Compound & Space group & Case & Method & Remark & Result \\
\hline
bare AlN(10-10) & - & N atom (in C10H24N3W; bonded to C and W) of reacted W(NtBu)2(NMe2)2 (split into C10H24N3W (on Al and N) and C2H6N (on Al)), coverage 0.59 per nm² & HSE06 ΔSCF on r²SCAN+rVV10 geometries & not checked against measurements; other products may be lower & core-level N 1s binding-energy shift (relative to N bonded to C and W in gaseous W(NtBu)2(NMe2)2) 0.97 eV \\
bare α-quartz SiO2(0001) surface closed by Si–O–Si bridges & - & surface Si atom (bonded to 3 O, and to N of the adsorbate; 0.5 Å below the adsorbate-free surface's top heavy atom) beside the adsorbed product of the step Hf(NEtMe)4 → Hf(NEtMe)3* + NEtMe*, coverage 0.70 per nm² & r²SCAN on r²SCAN+rVV10 geometries & the product may have lower forms & Bader atomic charge q(Si) in the electronic ground state 3.17 e \\
aqueous Sn-O scission with HF2⁻ as the etching species (Sn(OH)3-OSn(OH)3 cluster for SnO2) & - & 6 further explicit waters, etchant at 1 mol/L, a path on which the metal first binds the new group & ωB97M-V/SMD//B3LYP-D4 & this method missed its lab check; includes the metal's uptake of water; the metal may hold too few waters; forms with a further bridge, which can be much lower, were left out & electronic reaction energy from the separated reactants to the third intermediate, bond whole, new non-water group on the metal -192.7 kJ mol⁻¹; E_elec(PC) rel. to isolated reactants -225.6 kJ mol⁻¹ \\
rock salt ZnO with Li on 8.33% of the cation sites and Al on 8.33% of the cation sites & - & stress-free, one quasi-random Zn40Li4Al4O48 cell & r²SCAN+rVV10 & not checked against measurements & cell length a 4.220 Å \\
oxygen vacancy in amorphous mixed In–Zn oxide, metal ratio In:Zn = 1:2 & - & mean over samples & HISS & a learned potential made the glass; not checked against measurements; some of its traps are shallow in r2SCAN, and may ionise in a larger cell & E_c − E(+2/0), lowest-energy site for each charge state -0.15 eV \\
zinc blende gallium monophosphide & - & Sb_Ga defect, net spin 1 μB at charge +1 and 0 μB at charge 0 & HSE & such values missed their lab check & Franck–Condon relaxation energy in charge state +1 after a vertical transition from charge state 0 0.32 eV; HR factor, q = +1, starting at the q = 0 geometry 35; effective phonon energy ħΩ in charge state +1, along the +1/0 configuration coordinate 9 meV; Franck–Condon relaxation energy in charge state 0 after a vertical transition from charge state +1 0.25 eV; HR factor, q = 0, starting at the q = +1 geometry 19; effective phonon energy ħΩ in charge state 0, along the +1/0 configuration coordinate 12 meV \\
a-In–Ga–Zn–O with cation ratio In:Ga:Zn = 10:1:1 & - & Zn atom (bonded to 4 O and 1 H; to 4 O without the defect; 2.19 Å from the defect) at interstitial H (charge -1; as H on metal; nearest metals In at 1.7 Å, Zn at 2.2 Å, Ga at 3.0 Å, In at 3.1 Å and In at 3.5 Å) & LAK on r²SCAN geometries & such values missed their lab check; a learned potential made the glass; usually not the lowest form at this charge; includes a lasting rearrangement of the glass & ⁶⁷Zn NQCC (C_Q) -17.0 MHz \\
tungstenite (tungsten(IV) sulfide) & P63/mmc, hexagonal & Ta_W–Cl_S center, 2H polytype, at the measured lattice, charge 0, atom: S with 2 W at 2.41 Å and 1 Ta at 2.43 Å, 2.4 Å from the defect & r²SCAN ΔSCF & such values missed their lab check, which had only other elements & binding-energy shift of the S 2p photoemission peak from its position in the defect-free material -0.25 eV; S 2p initial-state CLS vs. defect-free bulk -0.29 eV; final-state contribution to the S 2p core-level shift relative to the perfect crystal 0.04 eV \\